- a-InGaZnO₄ (cooling rate 3 K/ps), Ga atom (bonded to 4 O at 1.81 to 1.92 Å) (the lower in coupling of 2 such), quenched structure 2, no defects: r2SCAN (remark: such values missed their lab check; a learned potential made the glass) C_Q(⁷¹Ga) -16.4 MHz, asymmetry parameter of the nuclear quadrupole interaction 0.67